{"compound": "GeMoO5", "space_group": "P2/c, no. 13", "method": "r2SCAN+U+rVV10", "bulk modulus [GPa]": 56}